Simulation summary

Calculations on the reaction CH2C* → CHC* + H* on Ir(111) with r2SCAN+rVV10//rev-vdW-DF2 (remark: the same calculation in rev-vdW-DF2 missed its lab check) yield an activation energy (Ea) relative to the adsorbed reactant state of 1.46 eV.

Calculations on Al–ligand bond cleavage in Al(N(CH3)2)Br2* yielding AlBr2* + N(CH3)2* on the Al-terminated γ-TiAl (110) facet with r2SCAN+rVV10//rev-vdW-DF2 (remark: the same calculation in rev-vdW-DF2 missed its lab check; the slab's lower magnetic state isn't used) yield an activation energy (Ea) relative to the adsorbed reactant state of 0.95 eV and a transition-state level on the energy profile, with the gas-phase reactant as zero of -1.73 eV.

Calculations on H2* → 2 H* on EtCp-precovered Ru(10-15) (2.4 EtCp/nm²) (1.69 nm² cell) with RPBE//rev-vdW-DF2 (remark: it may split as it lands) yield an activation energy (Ea) relative to the adsorbed reactant state of 0.26 eV.

With RPBE//rev-vdW-DF2, we obtain for ligand loss from Mo(acac)(CH3C(O)CC(CH3)O)* to give Mo(acac)* and CH3C(O)CC(CH3)O* on Mo(110) (acac: acetylacetonate) (remark: the barrier may be too low, as DFT didn't follow the whole path; the barrier may be far too high, as the path may not begin at the reactant's lowest pose; DFT didn't follow the whole path) an activation energy (Ea) relative to the adsorbed reactant state of 1.63 eV.

With RPBE//rev-vdW-DF2, we obtain for the reaction COH* → OH* + C* on Si/Ti-terminated C54-TiSi2(131) (axes a < b < c) (remark: the surface itself rearranges) an activation energy (Ea) relative to the adsorbed reactant state of 0.37 eV.

Calculations on the reaction cyclo[CCCHCHCH]* → CHCHCHCC* on Al-terminated RuAl(100) with r2SCAN+rVV10//rev-vdW-DF2 (remark: the same calculation in rev-vdW-DF2 missed its lab check) yield an activation energy (Ea) relative to the adsorbed reactant state of 1.89 eV.

With r2SCAN+rVV10//rev-vdW-DF2, we obtain for SiHF(ads) → SiH(ads) + F(ads) on Si-terminated CoSi2(111) (remark: the same calculation in rev-vdW-DF2 missed its lab check) an activation energy (Ea) relative to the adsorbed reactant state of 1.05 eV.

With rev-vdW-DF2, we obtain for H loss from CH3N* to give CH2N* and H* on the N-terminated (10-11) facet of epsilon-TaN (remark: this method missed its lab check) an activation energy (Ea) relative to the adsorbed reactant state of 0.85 eV.

With optB88-vdW//rev-vdW-DF2, we obtain for the reaction Rh(cyclo[CH2CH2CHCHCH2CHCHCH])(Cp)* → Rh(Cp)* + cyclo[CH2CH2CHCHCH2CHCHCH]* on Rh(211) (remark: the same calculation in rev-vdW-DF2 missed its lab check; the barrier may be far too high, as the path may not begin at the reactant's lowest pose) an activation energy (Ea) relative to the adsorbed reactant state of 0.84 eV.

Calculations on SiCl3I(ads) → SiCl2I(ads) + Cl(ads) on hexagonal MoSi2(10-11) (Si termination) with optB88-vdW//rev-vdW-DF2 (remark: the same calculation in rev-vdW-DF2 missed its lab check; the surface itself rearranges) yield an activation energy (Ea) relative to the adsorbed reactant state of 0.84 eV and a transition-state level on the energy profile, with the gas-phase reactant as zero of 0.18 eV.

Calculations on the dissociation of adsorbed AlCl2F into adsorbed AlClF and Cl on the Al/Rh-terminated RhAl(110) surface with r2SCAN+rVV10//rev-vdW-DF2 (remark: the same calculation in rev-vdW-DF2 missed its lab check; the saddle has no imaginary mode on a rigid slab) yield an activation energy (Ea) relative to the adsorbed reactant state of 0.10 eV and a transition-state level on the energy profile, with the gas-phase reactant as zero of -2.20 eV.

Calculations on the surface reaction Al(N(CH3)2)Br2(ads) → Al(N(CH3)2)Br(ads) + Br(ads) on aluminum-terminated Al3Ta(110) with optB88-vdW//rev-vdW-DF2 (remark: the same calculation in rev-vdW-DF2 missed its lab check) yield an activation energy (Ea) relative to the adsorbed reactant state of 0.52 eV and a transition-state level on the energy profile, with the gas-phase reactant as zero of -2.31 eV.

Calculations on the reaction CHCCH* → CHC* + CH* on Ni/Si-terminated NiSi(111) precovered with 10.4 Si per nm² (1.16 nm² cell) with r2SCAN+rVV10//rev-vdW-DF2 (remark: the same calculation in rev-vdW-DF2 missed its lab check on clean surfaces' barriers; the surface itself rearranges) yield an activation energy (Ea) relative to the adsorbed reactant state of 2.26 eV, a reverse barrier height, Eb,rev, from products at infinite separation on the surface of 2.69 eV and an ETS(covered) − ETS(clean), both relative to the gas phase of 0.62 eV.

With RPBE//rev-vdW-DF2, we obtain for SiO_ads → O_ads + Si_ads on CoAl(110), Al/Co-terminated an activation energy (Ea) relative to the adsorbed reactant state of 0.42 eV and a transition-state level on the energy profile, with the gas-phase reactant as zero of -1.68 eV.

Calculations on the reaction Ti(CH3CH(CH3)O)2(NH3)* → Ti(CH3CH(CH3)O)2(NH2)* + H* on N/Ti-terminated TiN(100) with RPBE//rev-vdW-DF2 (remark: the barrier may be too low, as DFT didn't follow the whole path) yield an activation energy (Ea) relative to the adsorbed reactant state of 0.57 eV.

With optB88-vdW//rev-vdW-DF2, we obtain for the reaction MoO2Br* → MoOBr* + O* on Mo/N-terminated β-Mo2N(001) (remark: the same calculation in rev-vdW-DF2 missed its lab check) an activation energy (Ea) relative to the adsorbed reactant state of 0.99 eV.

With RPBE//rev-vdW-DF2, we obtain for H elimination from cyclo[CH(SiH3)CHCHCHCH]* to give cyclo[CH(SiH2)CHCHCHCH]* + H* on the Si-terminated (011) face of IrSi (b < a < c) (remark: it probably has a faster way to split; DFT didn't follow the whole path) an activation energy (Ea) relative to the adsorbed reactant state of 0.94 eV and a transition-state level on the energy profile, with the gas-phase reactant as zero of 0.50 eV.